Simulation summary

We ran r²SCAN+rVV10 on the reaction O-H* + Si(NMe2)4 → O-Si(NMe2)3* + HNMe2 (first ligand exchange) on α-cristobalite SiO₂(101) at a hydroxyl coverage of 4.9 nm⁻² (one OH per silanol Si) (simulation cell of area 1.63 nm²) and found that its Hirshfeld charge on the reacting H atom in the transition state is 0.10 e, its Hirshfeld charge on the reacting Si atom in the transition state is 0.50 e, its Hirshfeld charge on the reacting N atom in the transition state is -0.05 e, its vacuum-referenced highest occupied level of the reacted slab once any volatile product has desorbed is -5.08 eV and its slab ε_LUMO referenced to the vacuum level (after the step, any evolved gas removed) is -0.82 eV.